Computed values

When ordered NaIn₀.₅Ga₀.₅H₂ in Amm2 (+0.8% uniaxial strain parallel to [001]) is calculated with DSH, the theoretical minimum direct band gap is 1.908 eV.